Computed values

Y3Si2 (P4/mbm) was studied in HSE06, where its compression modulus equals 80 GPa.